Pd4SnSb3 in Imm2 / r²SCAN / 400–700 nm absorption cross section per volume of a sphere in water in the small-particle limit 22 μm²/μm³ / 700–1350 nm absorption cross section per volume of a sphere in water in the small-particle limit 4.2 μm²/μm³
Rh5GeB2 in Immm / r²SCAN / 400–700 nm absorption cross section per volume of a sphere in water in the small-particle limit 14 μm²/μm³ / 700–1350 nm absorption cross section per volume of a sphere in water in the small-particle limit 3.6 μm²/μm³
Sr3Ag3Al8 in Immm / r²SCAN / 400–700 nm absorption cross section per volume of a sphere in water in the small-particle limit 13 μm²/μm³ / 700–1350 nm absorption cross section per volume of a sphere in water in the small-particle limit 4.2 μm²/μm³
Zr6ON in R32 / r²SCAN / 400–700 nm absorption cross section per volume of a sphere in water in the small-particle limit 15 μm²/μm³ / 700–1350 nm absorption cross section per volume of a sphere in water in the small-particle limit 4.8 μm²/μm³
SrLa2Ru in R3m / r²SCAN / 400–700 nm absorption cross section per volume of a sphere in water in the small-particle limit 18 μm²/μm³ / 700–1350 nm absorption cross section per volume of a sphere in water in the small-particle limit 6.1 μm²/μm³
La3Ru2Cu2Ge4 in Immm / r²SCAN / 400–700 nm absorption cross section per volume of a sphere in water in the small-particle limit 15 μm²/μm³ / 700–1350 nm absorption cross section per volume of a sphere in water in the small-particle limit 6.1 μm²/μm³
Hf2CuN in Cmcm / r²SCAN / 400–700 nm absorption cross section per volume of a sphere in water in the small-particle limit 18 μm²/μm³ / 700–1350 nm absorption cross section per volume of a sphere in water in the small-particle limit 4.8 μm²/μm³
FeCo2 in Cmcm / r²SCAN / 400–700 nm absorption cross section per volume of a sphere in water in the small-particle limit 15 μm²/μm³ / 700–1350 nm absorption cross section per volume of a sphere in water in the small-particle limit 5.6 μm²/μm³
Zr3ZnC in Cmcm / r²SCAN / 400–700 nm absorption cross section per volume of a sphere in water in the small-particle limit 18 μm²/μm³ / 700–1350 nm absorption cross section per volume of a sphere in water in the small-particle limit 5.8 μm²/μm³
V6SiP in Pm-3 / r²SCAN / 400–700 nm absorption cross section per volume of a sphere in water in the small-particle limit 9.6 μm²/μm³ / 700–1350 nm absorption cross section per volume of a sphere in water in the small-particle limit 3.4 μm²/μm³
ScHfRhPt in F-43m / r²SCAN / 400–700 nm absorption cross section per volume of a sphere in water in the small-particle limit 25 μm²/μm³ / 700–1350 nm absorption cross section per volume of a sphere in water in the small-particle limit 5.9 μm²/μm³
Sc2NiIrIn4 in Amm2 / r²SCAN / 400–700 nm absorption cross section per volume of a sphere in water in the small-particle limit 15 μm²/μm³ / 700–1350 nm absorption cross section per volume of a sphere in water in the small-particle limit 5.5 μm²/μm³
LaY5Al4 in P4/mmm / r²SCAN / 400–700 nm absorption cross section per volume of a sphere in water in the small-particle limit 14 μm²/μm³ / 700–1350 nm absorption cross section per volume of a sphere in water in the small-particle limit 3.8 μm²/μm³
Sc2C in R-3m / r²SCAN / 400–700 nm absorption cross section per volume of a sphere in water in the small-particle limit 19 μm²/μm³ / 700–1350 nm absorption cross section per volume of a sphere in water in the small-particle limit 7.3 μm²/μm³
Ca2AgZn4Al3 in P-4m2 / r²SCAN / 400–700 nm absorption cross section per volume of a sphere in water in the small-particle limit 21 μm²/μm³ / 700–1350 nm absorption cross section per volume of a sphere in water in the small-particle limit 4.3 μm²/μm³
La5Au2Si2 in Cmce / r²SCAN / 400–700 nm absorption cross section per volume of a sphere in water in the small-particle limit 23 μm²/μm³ / 700–1350 nm absorption cross section per volume of a sphere in water in the small-particle limit 6.6 μm²/μm³